single Ag adatom at an A step (with a square microfacet) of Cu(111) by transition-state theory on PBEsol with r²SCAN+rVV10's prefactor (remark: the same calculation in r2SCAN+rVV10 missed its lab check on barriers; only a scale, as the barrier is under 3 kT) => rate per path of hopping on the terrace (25 °C) 1.8e+11 s⁻¹, rate per path of hopping on the terrace (100 °C) 2.6e+11 s⁻¹, rate per path of hopping on the terrace (250 °C) 4.1e+11 s⁻¹, rate per path of hopping on the terrace (400 °C) 5.2e+11 s⁻¹
amorphous In-Zn oxide (In:Zn = 1:2), Zn atom (bonded to 4 O at 1.92 to 2.04 Å), defect-free, quenched sample 5 by r²SCAN (remark: such values missed their lab check; a learned potential made the glass) => quadrupole coupling C_Q of ⁶⁷Zn 19.5 MHz, field-gradient asymmetry η 0.70
amorphous Ga-Zn oxide (Ga:Zn = 2:1), O atom (neighbours Ga at 1.77 Å (which has 4 O), Ga at 1.85 Å (3 O), Zn at 2.20 Å (5 O); 3.14 Å from the defect) at an O vacancy (charge 0; the missing O was bonded to 2 Ga and 2 Zn; nearest metals Ga at 1.6 Å, Ga at 1.8 Å, Zn at 2.5 Å, Zn at 2.6 Å and Zn at 2.8 Å) by r²SCAN with a full core hole (remark: such values missed their lab check; a learned potential made the glass) => shift of the onset of the O K-edge absorption (relative to the same atom without the defect) -0.79 eV, shift of the centroid of the O K-edge absorption (relative to the same atom without the defect) 0.18 eV
monoclinic zirconium oxide (No. 14), N–N complex (NO–NO), charge -1, spin 1/2, on the O site with 4 Zr at a mean 2.21 Å and the O site with 4 Zr at a mean 2.21 Å, about Ci symmetry, nucleus: Zr with 5 O at 2.07 to 2.30 Å and 2 N at 2.12 to 2.26 Å, 2.12 Å from the atom with the most spin, mean of 2 alike by PBEsol on HSE06 geometries (remark: this charge is never the stable one) => net spin on the atom (in its Voronoi cell) 0.007 electrons